DFT results

trigonal LaYSc (P3m1)
functional: DFT (r2SCAN)
⟨V_Bader⟩(La): 35.5 Å³
⟨V_Bader⟩(Y): 28.8 Å³
⟨V_Bader⟩(Sc): 29.4 Å³

monoclinic Ca2Pd3As2 (C2/m)
functional: DFT (r2SCAN)
⟨V_Bader⟩(Ca): 13.4 Å³
⟨V_Bader⟩(Pd): 21.1 Å³
⟨V_Bader⟩(As): 22.2 Å³

monoclinic AgTaS3 (P21/m)
functional: r2SCAN+rVV10
⟨V_Bader⟩(Ag): 19.9 Å³
⟨V_Bader⟩(Ta): 11.9 Å³
⟨V_Bader⟩(S): 21.7 Å³

cubic K2SiCl6 (Fm-3m)
functional: r2SCAN+rVV10
⟨V_Bader⟩(K): 20.5 Å³
⟨V_Bader⟩(Si): 4.3 Å³
⟨V_Bader⟩(Cl): 28.5 Å³

V6RuIr (Amm2)
functional: DFT (r2SCAN)
⟨V_Bader⟩(V): 10.9 Å³
⟨V_Bader⟩(Ru): 18.9 Å³
⟨V_Bader⟩(Ir): 21.4 Å³

tetragonal FeRhPt6 (P4/mmm)
functional: DFT (r2SCAN)
⟨V_Bader⟩(Fe): 9.6 Å³
⟨V_Bader⟩(Rh): 13.4 Å³
⟨V_Bader⟩(Pt): 16.0 Å³

Ba4RuRe2O12 (R-3m)
functional: DFT (r2SCAN)
⟨V_Bader⟩(Ba): 21.1 Å³
⟨V_Bader⟩(Ru): 11.9 Å³
⟨V_Bader⟩(Re): 8.8 Å³
⟨V_Bader⟩(O): 12.1 Å³

double perovskite Sm2NiMnO6
functional: r2SCAN+U
⟨V_Bader⟩(Sm): 14.5 Å³
⟨V_Bader⟩(Ni): 8.2 Å³
⟨V_Bader⟩(Mn): 6.5 Å³
⟨V_Bader⟩(O): 11.4 Å³